Relaxed structures from a DFT study of these cases:
- H2O adsorbed on a full inhibitor layer of butanal (bound by butanal → C4H7O* + H*; 3.8 per nm²) on bare C54-TiSi2(001)
- the reaction C4H7O* + H2O → butanal + OH* at a full inhibitor layer of butanal (bound by butanal → C4H7O* + H*; 3.8 per nm²) on bare C54-TiSi2(001)

They can include metastable forms and reference structures, such as a clean host or a free molecule. Learned potentials proposed many of the starting structures, and made any amorphous part.

A slab (C24H50O7Si64Ti32), relaxed in r2SCAN+rVV10 with the first 48 atoms held:
177
Lattice="12.5473 0 0 -1.763 12.492 0 0 0 27.5" pbc="T T F"
Si 4.962 0.254 6
Ti 2.242 0.781 6
Si 12.07 1.307 6
Si 9.447 1.816 6
Ti 6.727 2.342 6
Si 4.008 2.869 6
Si 1.384 3.377 6
Ti 11.212 3.904 6
Si 8.493 4.43 6
Si 5.869 4.939 6
Ti 3.15 5.465 6
Si 0.43 5.992 6
Si 10.354 6.5 6
Ti 7.634 7.027 6
Si 4.915 7.553 6
Si 2.292 8.062 6
Ti -0.428 8.588 6
Si 9.4 9.115 6
Si 6.776 9.623 6
Ti 4.057 10.15 6
Si 1.338 10.676 6
Si -1.286 11.184 6
Ti 8.542 11.711 6
Si 5.822 12.238 6
Ti 0 0 8.127
Si 9.828 0.527 8.127
Si 7.204 1.035 8.127
Ti 4.485 1.562 8.127
Si 1.765 2.088 8.127
Si 11.689 2.596 8.127
Ti 8.97 3.123 8.127
Si 6.25 3.65 8.127
Si 3.627 4.158 8.127
Ti 0.907 4.684 8.127
Si 10.735 5.211 8.127
Si 8.112 5.719 8.127
Ti 5.392 6.246 8.127
Si 2.673 6.773 8.127
Si 0.049 7.281 8.127
Ti 9.877 7.808 8.127
Si 7.158 8.334 8.127
Si 4.534 8.842 8.127
Ti 1.815 9.369 8.127
Si -0.905 9.896 8.127
Si 9.019 10.404 8.127
Ti 6.299 10.931 8.127
Si 3.58 11.457 8.127
Si 0.956 11.965 8.127
Ti 2.705 3.137 10.225
Si -0.01 3.682 10.23
Ti 7.166 4.681 10.205
Si 4.454 5.23 10.221
Ti 6.245 0 10.335
Si 3.585 0.556 10.307
Si 0.904 1.045 10.285
Ti 10.789 1.58 10.285
Si 8.082 2.129 10.29
Si 5.392 2.598 10.291
Si 9.852 4.183 10.251
Si 1.866 5.71 10.303
Ti 11.658 6.262 10.335
Si 8.942 6.754 10.28
Si 6.301 7.245 10.255
Ti 3.6 7.766 10.262
Si 0.908 8.347 10.281
Si 10.779 8.807 10.271
Si 5.392 9.914 10.301
Si 2.716 10.359 10.308
Ti 0.004 10.959 10.295
Si 9.869 11.491 10.275
Si 7.17 11.982 10.337
Ti 8.071 9.334 10.36
Si 10.566 3.129 12.299
Si 7.413 3.354 12.345
Si 2.217 4.387 12.344
Si 6.801 5.969 12.281
Si 3.35 9.102 12.317
Si 0.272 9.571 12.348
Si 11.168 0.168 12.361
Si 5.876 1.398 12.398
Si 3.011 1.817 12.364
Ti 0.509 2.464 12.362
Si -0.216 4.976 12.444
Si 11.32 7.731 12.433
Ti 5.87 8.542 12.407
Ti 10.266 10.18 12.405
Si 7.691 10.811 12.42
Si -0.281 12.443 12.399
Ti 8.572 0.916 12.536
Ti 4.881 3.981 12.469
Ti 9.374 5.427 12.494
Si 3.933 6.455 12.456
Ti 1.398 7.138 12.474
Si 8.413 7.936 12.492
Si 4.741 11.083 12.459
Ti 2.226 11.666 12.46
H 5.943 5.26 13.414
H 4.911 7.29 13.489
O 9.626 2.4 13.552
H 2.808 6.756 13.61
H 7.351 8.334 13.646
O 1.239 10.148 13.639
H 3.657 11.473 13.635
C 4.448 1.885 13.701
C 8.728 3.586 13.688
H 0.217 5.992 13.666
C 9.948 7.377 13.745
C 2.064 8.882 13.731
C 6.223 11.166 13.719
C -1.689 12.233 13.719
O 8.176 0.023 14.137
O 10.029 6.019 14.138
O 10.71 10.869 14.086
H 11.93 2.397 14.236
O 4.751 3.192 14.188
H 1.181 2.334 14.504
H 2.012 12.489 14.611
H 5.892 9.244 14.706
H 9.439 9.219 14.781
C 4.107 1.012 14.91
C 0.189 2.04 14.906
C 0.076 0.534 15.027
C 9.731 8.194 15.015
C 5.988 10.317 14.965
H 7.62 5.732 15.122
H 3.529 8.15 15.087
C 2.663 8.821 15.119
C 8.537 3.78 15.173
H 3.529 4.059 15.314
H 2.472 5.16 15.315
H -0.778 8.694 15.34
H 6.119 0.453 15.421
H 3.227 1.454 15.4
H 6.491 4.41 15.397
H 3.06 9.819 15.359
H 5.015 10.595 15.389
H 8.885 7.738 15.546
H 0.897 0.141 15.64
H 11.695 0.288 15.558
H 8.299 2.791 15.595
H 9.513 4.066 15.588
C 7.489 4.779 15.646
H 8.044 10.321 15.602
C 5.244 0.887 15.916
O 2.847 4.47 15.873
C 10.961 8.222 15.904
H 1.261 7.441 15.99
C 7.054 10.472 16.041
H 0.048 3.862 16.068
H 11.275 7.198 16.122
H 5.532 1.895 16.228
C -0.007 2.784 16.219
C 1.754 8.382 16.26
H 0.962 9.123 16.395
H 7.033 11.507 16.392
H 11.566 2.537 16.647
H 2.752 11.546 16.825
H 0.772 2.516 16.933
H 6.884 8.47 16.862
H 10.412 10.024 16.968
C 4.838 0.055 17.124
C 7.593 5.016 17.147
C 10.706 8.995 17.189
C 6.824 9.51 17.197
H 8.561 5.454 17.406
H 3.3 7.437 17.448
H 6.81 5.691 17.497
C 2.537 8.212 17.555
H 5.834 9.656 17.637
H 4.01 0.521 17.664
H 7.493 4.079 17.701
H 9.905 8.532 17.772
H -0.95 9.028 17.82
H 3.039 9.142 17.835
H 3.906 12.433 17.824
H 7.564 9.65 17.987
H 1.885 7.924 18.381

A slab (C24H50O7Si64Ti32), relaxed in r2SCAN+rVV10 with the first 48 atoms held:
177
Lattice="12.5473 0 0 -1.763 12.492 0 0 0 27.5" pbc="T T F"
Si 4.962 0.254 6
Ti 2.242 0.781 6
Si 12.07 1.307 6
Si 9.447 1.816 6
Ti 6.727 2.342 6
Si 4.008 2.869 6
Si 1.384 3.377 6
Ti 11.212 3.904 6
Si 8.493 4.43 6
Si 5.869 4.939 6
Ti 3.15 5.465 6
Si 0.43 5.992 6
Si 10.354 6.5 6
Ti 7.634 7.027 6
Si 4.915 7.553 6
Si 2.292 8.062 6
Ti -0.428 8.588 6
Si 9.4 9.115 6
Si 6.776 9.623 6
Ti 4.057 10.15 6
Si 1.338 10.676 6
Si -1.286 11.184 6
Ti 8.542 11.711 6
Si 5.822 12.238 6
Ti 0 0 8.127
Si 9.828 0.527 8.127
Si 7.204 1.035 8.127
Ti 4.485 1.562 8.127
Si 1.765 2.088 8.127
Si 11.689 2.596 8.127
Ti 8.97 3.123 8.127
Si 6.25 3.65 8.127
Si 3.627 4.158 8.127
Ti 0.907 4.684 8.127
Si 10.735 5.211 8.127
Si 8.112 5.719 8.127
Ti 5.392 6.246 8.127
Si 2.673 6.773 8.127
Si 0.049 7.281 8.127
Ti 9.877 7.808 8.127
Si 7.158 8.334 8.127
Si 4.534 8.842 8.127
Ti 1.815 9.369 8.127
Si -0.905 9.896 8.127
Si 9.019 10.404 8.127
Ti 6.299 10.931 8.127
Si 3.58 11.457 8.127
Si 0.956 11.965 8.127
Ti 2.705 3.137 10.226
Si -0.01 3.683 10.229
Ti 7.165 4.681 10.206
Si 4.454 5.229 10.221
Ti 6.245 0 10.334
Si 3.586 0.554 10.306
Si 0.904 1.044 10.284
Ti 10.789 1.58 10.286
Si 8.083 2.129 10.29
Si 5.393 2.598 10.292
Si 9.853 4.184 10.251
Si 1.866 5.71 10.301
Ti 11.658 6.262 10.335
Si 8.942 6.754 10.28
Si 6.302 7.246 10.255
Ti 3.601 7.765 10.262
Si 0.908 8.347 10.281
Si 10.779 8.808 10.272
Si 5.392 9.914 10.301
Si 2.716 10.359 10.308
Ti 0.004 10.959 10.294
Si 9.869 11.491 10.276
Si 7.171 11.982 10.337
Ti 8.071 9.335 10.359
Si 10.567 3.13 12.299
Si 7.413 3.353 12.346
Si 2.217 4.39 12.341
Si 6.8 5.969 12.282
Si 3.348 9.101 12.318
Si 0.271 9.571 12.348
Si 11.169 0.169 12.363
Si 5.876 1.396 12.398
Si 3.011 1.81 12.363
Ti 0.509 2.463 12.358
Si -0.215 4.975 12.443
Si 11.32 7.731 12.432
Ti 5.87 8.542 12.408
Ti 10.265 10.179 12.406
Si 7.692 10.81 12.419
Si -0.282 12.441 12.398
Ti 8.573 0.917 12.537
Ti 4.882 3.984 12.468
Ti 9.373 5.428 12.494
Si 3.935 6.456 12.458
Ti 1.397 7.136 12.473
Si 8.413 7.937 12.49
Si 4.74 11.083 12.456
Ti 2.226 11.666 12.461
H 5.943 5.259 13.415
H 4.913 7.293 13.492
O 9.628 2.4 13.553
H 2.81 6.751 13.609
H 7.351 8.335 13.645
O 1.238 10.148 13.64
H 3.658 11.473 13.634
C 4.445 1.879 13.7
C 8.728 3.584 13.688
H 0.215 5.993 13.667
C 9.947 7.377 13.744
C 2.063 8.881 13.732
C 6.223 11.162 13.716
C -1.687 12.233 13.72
O 8.178 0.018 14.136
O 10.028 6.02 14.139
O 10.708 10.871 14.088
H 11.935 2.39 14.216
O 4.744 3.19 14.184
H 1.183 2.343 14.508
H 2.018 12.483 14.613
H 5.881 9.24 14.698
H 9.436 9.219 14.779
C 4.114 1.006 14.911
C 0.189 2.045 14.9
C 0.082 0.538 15.028
C 9.729 8.194 15.013
C 5.98 10.312 14.959
H 7.612 5.726 15.125
H 3.521 8.14 15.089
C 2.659 8.815 15.12
C 8.538 3.779 15.174
H 3.516 4.041 15.315
H 2.421 5.107 15.335
H -0.781 8.699 15.34
H 6.135 0.464 15.401
H 3.237 1.447 15.408
H 6.489 4.397 15.391
H 3.061 9.811 15.362
H 5.007 10.594 15.381
H 8.883 7.737 15.544
H 0.908 0.149 15.638
H 11.704 0.291 15.563
H 8.309 2.79 15.599
H 9.514 4.074 15.586
C 7.484 4.771 15.646
H 8.034 10.311 15.603
C 5.258 0.88 15.908
O 2.826 4.425 15.883
C 10.958 8.226 15.904
H 0.004 3.877 16.037
H 1.251 7.442 15.991
C 7.043 10.46 16.039
H 11.274 7.202 16.123
H 5.537 1.886 16.234
C -0.034 2.8 16.201
C 1.746 8.381 16.261
H 0.957 9.125 16.393
H 7.02 11.492 16.397
H 11.538 2.542 16.621
H 6.873 8.452 16.847
H 2.802 11.514 16.794
H 0.742 2.555 16.928
H 10.403 10.029 16.963
C 4.874 0.024 17.107
C 7.58 5.004 17.148
C 10.701 9.001 17.187
C 6.81 9.49 17.188
H 8.544 5.447 17.413
H 6.791 5.672 17.497
H 3.287 7.432 17.453
C 2.526 8.21 17.557
H 5.817 9.632 17.624
H 4.04 0.466 17.657
H 7.484 4.064 17.698
H 9.901 8.538 17.771
H -0.956 9.038 17.818
H 3.031 9.138 17.837
H 3.947 12.405 17.8
H 7.546 9.625 17.982
H 1.871 7.926 18.382

A slab (C24H48O6Si64Ti32), relaxed in r2SCAN+rVV10 with the first 48 atoms held:
174
Lattice="12.5473 0 0 -1.763 12.492 0 0 0 27.5" pbc="T T F"
Si 4.962 0.254 6
Ti 2.242 0.781 6
Si 12.07 1.307 6
Si 9.447 1.816 6
Ti 6.727 2.342 6
Si 4.008 2.869 6
Si 1.384 3.377 6
Ti 11.212 3.904 6
Si 8.493 4.43 6
Si 5.869 4.939 6
Ti 3.15 5.465 6
Si 0.43 5.992 6
Si 10.354 6.5 6
Ti 7.634 7.027 6
Si 4.915 7.553 6
Si 2.292 8.062 6
Ti -0.428 8.588 6
Si 9.4 9.115 6
Si 6.776 9.623 6
Ti 4.057 10.15 6
Si 1.338 10.676 6
Si -1.286 11.184 6
Ti 8.542 11.711 6
Si 5.822 12.238 6
Ti 0 0 8.127
Si 9.828 0.527 8.127
Si 7.204 1.035 8.127
Ti 4.485 1.562 8.127
Si 1.765 2.088 8.127
Si 11.689 2.596 8.127
Ti 8.97 3.123 8.127
Si 6.25 3.65 8.127
Si 3.627 4.158 8.127
Ti 0.907 4.684 8.127
Si 10.735 5.211 8.127
Si 8.112 5.719 8.127
Ti 5.392 6.246 8.127
Si 2.673 6.773 8.127
Si 0.049 7.281 8.127
Ti 9.877 7.808 8.127
Si 7.158 8.334 8.127
Si 4.534 8.842 8.127
Ti 1.815 9.369 8.127
Si -0.905 9.896 8.127
Si 9.019 10.404 8.127
Ti 6.299 10.931 8.127
Si 3.58 11.457 8.127
Si 0.956 11.965 8.127
Ti 2.704 3.133 10.233
Si -0.017 3.678 10.226
Ti 7.168 4.689 10.212
Si 4.451 5.23 10.219
Ti 6.242 0.002 10.33
Si 3.583 0.576 10.323
Si 0.908 1.039 10.265
Ti 10.782 1.588 10.265
Si 8.079 2.133 10.29
Si 5.393 2.606 10.293
Si 9.858 4.172 10.263
Si 1.879 5.693 10.306
Ti 11.658 6.258 10.336
Si 8.94 6.761 10.29
Si 6.298 7.252 10.26
Ti 3.591 7.775 10.277
Si 0.903 8.346 10.264
Si 10.764 8.821 10.275
Si 5.382 9.913 10.303
Si 2.723 10.353 10.323
Ti 0.008 10.954 10.29
Si 9.875 11.477 10.262
Si 7.164 11.976 10.331
Ti 8.066 9.334 10.358
Si 11.121 0.18 12.286
Ti 0.501 2.423 12.325
Si 10.582 3.108 12.333
Si 7.424 3.357 12.346
Si 6.815 5.987 12.291
Si 0.29 9.552 12.345
Si 5.88 1.403 12.39
Si 2.988 1.845 12.43
Si 2.207 4.346 12.375
Si -0.215 4.955 12.449
Ti 1.368 7.121 12.426
Si 11.312 7.739 12.417
Ti 5.863 8.55 12.419
Si 3.348 9.105 12.375
Ti 10.282 10.214 12.431
Si 7.692 10.798 12.415
Si -0.281 12.446 12.371
Ti 8.554 0.902 12.535
Ti 4.885 3.998 12.48
Ti 9.383 5.421 12.5
Si 3.929 6.464 12.461
Si 8.427 7.971 12.525
Si 4.735 11.091 12.453
Ti 2.223 11.677 12.459
H 5.947 5.287 13.416
H 4.889 7.315 13.511
O 9.621 2.379 13.562
H 2.795 6.745 13.57
O 1.222 10.183 13.636
H 3.66 11.504 13.63
C 10.785 12.365 13.627
C 4.482 1.906 13.711
C 8.744 3.582 13.693
H 0.191 5.987 13.654
H 7.359 8.348 13.673
C 2.007 8.896 13.707
C 6.219 11.157 13.708
C 9.971 7.405 13.757
O 8.191 0.006 14.144
O 10.009 6.044 14.146
O 10.61 11.032 14.102
O 4.792 3.22 14.173
H 0.396 1.858 14.483
H 3.857 0.055 14.719
H 5.855 9.219 14.662
C -0.026 0.869 14.791
H 9.604 9.263 14.829
C 5.978 10.285 14.938
C 4.205 1.077 14.963
C 9.883 8.229 15.038
H 11.49 1.078 15.1
C 8.553 3.778 15.178
H 7.669 5.745 15.154
H 3.205 8.003 15.228
C 2.243 8.524 15.164
H -0.61 8.773 15.282
H 6.513 4.435 15.379
H 5.015 10.569 15.383
H 6.148 0.325 15.513
H 3.359 1.558 15.469
H 1.494 7.798 15.51
H 8.045 10.252 15.504
H 8.309 2.79 15.598
H 9.532 4.055 15.593
H 9.067 7.798 15.633
H 1.766 0.057 15.659
C 7.512 4.784 15.653
C 11.176 8.223 15.845
H 2.955 10.457 15.804
C 5.393 1.006 15.917
H 5.858 1.995 15.946
C 0.785 0.403 15.994
H 11.529 7.193 15.954
C 7.075 10.392 15.988
C 2.246 9.695 16.144
H 1.262 10.174 16.151
H 7.076 11.414 16.376
H -1.478 12.018 16.409
H 1.462 2.356 16.658
H 6.885 8.364 16.734
C 0.921 1.49 17.049
C 6.89 9.389 17.116
H 10.582 9.884 17.098
C 7.595 4.982 17.162
C 10.98 8.872 17.208
C 4.972 0.593 17.321
H 2.637 12.156 17.309
H -0.061 1.839 17.38
H 8.573 5.379 17.449
H 6.832 5.678 17.514
C 2.61 9.219 17.544
H 3.609 8.777 17.56
H 5.943 9.553 17.637
H 7.452 4.037 17.692
H 4.343 1.36 17.777
H 10.273 8.301 17.816
H -0.628 8.94 17.76
H 1.459 1.128 17.926
H 1.91 8.452 17.885
H 7.693 9.465 17.853
H 5.839 0.444 17.968
H 2.592 10.034 18.27

A slab (C20H42O6Si64Ti32), relaxed in r2SCAN+rVV10 with the first 48 atoms held:
164
Lattice="12.5473 0 0 -1.763 12.492 0 0 0 27.5" pbc="T T F"
Si 4.962 0.254 6
Ti 2.242 0.781 6
Si 12.07 1.307 6
Si 9.447 1.816 6
Ti 6.727 2.342 6
Si 4.008 2.869 6
Si 1.384 3.377 6
Ti 11.212 3.904 6
Si 8.493 4.43 6
Si 5.869 4.939 6
Ti 3.15 5.465 6
Si 0.43 5.992 6
Si 10.354 6.5 6
Ti 7.634 7.027 6
Si 4.915 7.553 6
Si 2.292 8.062 6
Ti -0.428 8.588 6
Si 9.4 9.115 6
Si 6.776 9.623 6
Ti 4.057 10.15 6
Si 1.338 10.676 6
Si -1.286 11.184 6
Ti 8.542 11.711 6
Si 5.822 12.238 6
Ti 0 0 8.127
Si 9.828 0.527 8.127
Si 7.204 1.035 8.127
Ti 4.485 1.562 8.127
Si 1.765 2.088 8.127
Si 11.689 2.596 8.127
Ti 8.97 3.123 8.127
Si 6.25 3.65 8.127
Si 3.627 4.158 8.127
Ti 0.907 4.684 8.127
Si 10.735 5.211 8.127
Si 8.112 5.719 8.127
Ti 5.392 6.246 8.127
Si 2.673 6.773 8.127
Si 0.049 7.281 8.127
Ti 9.877 7.808 8.127
Si 7.158 8.334 8.127
Si 4.534 8.842 8.127
Ti 1.815 9.369 8.127
Si -0.905 9.896 8.127
Si 9.019 10.404 8.127
Ti 6.299 10.931 8.127
Si 3.58 11.457 8.127
Si 0.956 11.965 8.127
Si 5.412 2.591 10.233
Ti 2.701 3.131 10.235
Ti 7.162 4.667 10.228
Si 4.457 5.234 10.231
Si 1.833 5.755 10.248
Si 9.871 11.483 10.237
Si 3.562 0.531 10.254
Si 0.897 1.078 10.308
Ti 10.781 1.571 10.284
Si 8.091 2.115 10.303
Si 0.006 3.652 10.255
Si 9.867 4.154 10.27
Ti 11.655 6.27 10.321
Si 8.939 6.752 10.303
Si 6.32 7.244 10.254
Ti 3.601 7.786 10.281
Si 0.899 8.371 10.269
Si 10.767 8.814 10.274
Si 5.383 9.906 10.313
Si 2.729 10.364 10.328
Ti -0.001 10.984 10.314
Si 7.175 11.975 10.346
Ti 4.501 12.486 10.317
Ti 8.064 9.316 10.355
Si 2.272 4.542 12.245
Si 11.139 0.087 12.31
Si 5.734 1.431 12.349
Si 3.294 1.767 12.335
Si 10.647 3.106 12.335
Ti 4.894 3.954 12.329
Si 6.776 5.942 12.304
Si 1.475 0.033 12.424
Si 7.402 3.33 12.38
Si -0.237 5.025 12.414
Ti 1.391 7.143 12.434
Si 11.336 7.737 12.427
Ti 5.878 8.519 12.427
Si 3.376 9.123 12.387
Si 0.294 9.577 12.357
Ti 10.28 10.232 12.381
Si 7.669 10.769 12.424
Ti 2.258 11.733 12.445
Ti 9.384 5.402 12.503
Si 3.961 6.471 12.489
Si 8.444 7.956 12.531
Si 4.733 11.1 12.471
Ti 8.596 0.911 12.563
Ti 0.661 2.583 12.598
H 5.944 5.092 13.441
O 9.667 2.38 13.554
H 2.818 6.785 13.596
H 4.924 7.303 13.559
O 1.261 10.218 13.604
C 8.724 3.527 13.701
H 0.183 6.016 13.659
H 7.373 8.335 13.678
C 2.034 8.924 13.712
C 6.207 11.161 13.724
H 3.674 11.663 13.653
C -1.669 12.072 13.698
C 9.991 7.378 13.766
O 10.985 10.7 14.043
O 8.176 0.012 14.148
O 10.036 6.007 14.136
O 0.863 2.837 14.411
H 5.813 9.234 14.677
H 11.848 1.307 14.795
H 9.602 9.197 14.888
C 12.163 0.28 14.971
H 1.038 3.592 14.975
C 5.973 10.295 14.957
H 7.617 5.66 15.118
C 9.878 8.16 15.072
C 8.569 3.725 15.191
C 2.271 8.606 15.184
H 3.25 8.119 15.272
H -0.608 8.661 15.327
H 9.514 12.219 15.312
H 5.028 10.61 15.42
H 6.526 4.342 15.504
H 8.046 10.177 15.472
H 8.353 2.74 15.63
H 9.555 4.02 15.574
H 9.059 7.702 15.642
H 1.541 7.872 15.552
H 1.573 0.778 15.687
C 7.535 4.728 15.685
H 2.882 10.607 15.733
C 11.161 8.139 15.893
H 11.492 7.105 16.028
C 7.097 10.367 15.981
C 0.688 0.252 16.058
C 2.224 9.819 16.114
H 1.216 10.241 16.107
H -0.784 11.707 16.245
H 7.151 11.39 16.359
H 6.842 8.354 16.745
C 6.906 9.38 17.122
H 10.597 9.844 17.102
H -0.092 1.946 17.157
C 7.72 5.025 17.168
C 10.964 8.823 17.239
C 0.192 0.906 17.339
H 8.698 5.479 17.347
H 6.956 5.712 17.536
C 2.623 9.436 17.531
H 3.644 9.047 17.561
H 11.859 0.388 17.729
H 5.988 9.589 17.675
H 7.664 4.111 17.765
H -0.65 8.878 17.803
H 7.738 9.422 17.827
H 10.234 8.286 17.85
H 1.966 8.657 17.925
H 0.957 0.896 18.117
H 2.569 10.291 18.207

A slab (C20H42O6Si64Ti32), relaxed in r2SCAN+rVV10 with the first 48 atoms held:
164
Lattice="12.5473 0 0 -1.763 12.492 0 0 0 27.5" pbc="T T F"
Si 4.962 0.254 6
Ti 2.242 0.781 6
Si 12.07 1.307 6
Si 9.447 1.816 6
Ti 6.727 2.342 6
Si 4.008 2.869 6
Si 1.384 3.377 6
Ti 11.212 3.904 6
Si 8.493 4.43 6
Si 5.869 4.939 6
Ti 3.15 5.465 6
Si 0.43 5.992 6
Si 10.354 6.5 6
Ti 7.634 7.027 6
Si 4.915 7.553 6
Si 2.292 8.062 6
Ti -0.428 8.588 6
Si 9.4 9.115 6
Si 6.776 9.623 6
Ti 4.057 10.15 6
Si 1.338 10.676 6
Si -1.286 11.184 6
Ti 8.542 11.711 6
Si 5.822 12.238 6
Ti 0 0 8.127
Si 9.828 0.527 8.127
Si 7.204 1.035 8.127
Ti 4.485 1.562 8.127
Si 1.765 2.088 8.127
Si 11.689 2.596 8.127
Ti 8.97 3.123 8.127
Si 6.25 3.65 8.127
Si 3.627 4.158 8.127
Ti 0.907 4.684 8.127
Si 10.735 5.211 8.127
Si 8.112 5.719 8.127
Ti 5.392 6.246 8.127
Si 2.673 6.773 8.127
Si 0.049 7.281 8.127
Ti 9.877 7.808 8.127
Si 7.158 8.334 8.127
Si 4.534 8.842 8.127
Ti 1.814 9.369 8.127
Si -0.905 9.896 8.127
Si 9.019 10.404 8.127
Ti 6.299 10.93 8.127
Si 3.58 11.457 8.127
Si 0.956 11.965 8.127
Si 5.414 2.591 10.233
Ti 2.701 3.132 10.231
Ti 7.162 4.667 10.228
Si 4.457 5.234 10.23
Si 9.871 11.483 10.236
Si 3.561 0.534 10.256
Si 0.896 1.079 10.308
Ti 10.78 1.572 10.284
Si 8.088 2.115 10.302
Si 0.008 3.65 10.255
Si 9.866 4.155 10.269
Si 1.837 5.751 10.252
Ti 11.656 6.27 10.321
Si 8.938 6.753 10.303
Si 6.32 7.244 10.253
Ti 3.601 7.785 10.28
Si 0.9 8.371 10.269
Si 10.767 8.812 10.274
Si 5.382 9.906 10.312
Si 2.728 10.364 10.328
Ti -0.002 10.984 10.314
Si 7.174 11.976 10.347
Ti 4.5 12.485 10.315
Ti 8.063 9.316 10.354
Si 11.136 0.082 12.308
Si 5.729 1.431 12.35
Si 3.289 1.775 12.337
Si 10.649 3.11 12.332
Ti 4.897 3.954 12.329
Si 2.275 4.533 12.25
Si 6.774 5.942 12.304
Si 1.474 0.033 12.424
Si 7.403 3.33 12.378
Si -0.235 5.025 12.413
Ti 1.389 7.142 12.435
Si 11.333 7.734 12.426
Ti 5.875 8.519 12.425
Si 3.375 9.123 12.386
Si 0.29 9.575 12.357
Ti 10.279 10.233 12.379
Si 7.668 10.765 12.424
Ti 2.257 11.733 12.445
Ti 9.381 5.403 12.504
Si 3.96 6.47 12.486
Si 8.442 7.958 12.532
Si 4.731 11.098 12.472
Ti 8.602 0.92 12.564
Ti 0.657 2.582 12.602
H 5.94 5.096 13.441
O 9.673 2.381 13.554
H 2.816 6.781 13.592
H 4.92 7.303 13.557
O 1.26 10.214 13.603
C 8.725 3.522 13.701
H 0.185 6.011 13.661
H 7.37 8.336 13.678
C 2.034 8.921 13.711
C 6.206 11.153 13.724
H 3.672 11.663 13.654
C -1.668 12.068 13.696
C 9.987 7.377 13.766
O 10.993 10.697 14.039
O 8.175 0.006 14.139
O 10.028 6.007 14.139
O 0.838 2.836 14.416
H 5.816 9.232 14.689
H 11.832 1.295 14.797
H 9.604 9.199 14.887
C 12.154 0.27 14.97
H 1.023 3.579 14.992
C 5.975 10.294 14.963
H 7.597 5.645 15.124
C 9.876 8.162 15.071
C 8.564 3.717 15.19
C 2.273 8.604 15.183
H 3.249 8.112 15.269
H -0.609 8.659 15.327
H 9.507 12.201 15.304
H 5.03 10.611 15.425
H 6.513 4.313 15.482
H 8.047 10.18 15.478
H 8.358 2.729 15.627
H 9.546 4.023 15.577
H 9.057 7.706 15.642
H 1.54 7.874 15.553
H 1.553 0.786 15.702
C 7.515 4.706 15.681
H 2.894 10.603 15.725
C 11.159 8.137 15.892
H 11.489 7.102 16.025
C 7.099 10.375 15.985
C 0.674 0.243 16.061
C 2.234 9.818 16.111
H 1.228 10.245 16.109
H -0.784 11.7 16.236
H 7.153 11.402 16.354
H 6.847 8.37 16.772
C 6.909 9.4 17.137
H 10.601 9.842 17.105
H -0.138 1.909 17.18
C 7.676 4.989 17.169
C 10.964 8.819 17.24
C 0.161 0.872 17.348
H 8.649 5.447 17.369
H 6.903 5.669 17.532
C 2.639 9.436 17.527
H 3.657 9.038 17.551
H 11.836 0.334 17.728
H 5.99 9.614 17.687
H 7.615 4.07 17.756
H 10.232 8.283 17.849
H -0.65 8.869 17.805
H 7.741 9.452 17.842
H 1.978 8.662 17.927
H 0.924 0.863 18.13
H 2.596 10.293 18.201
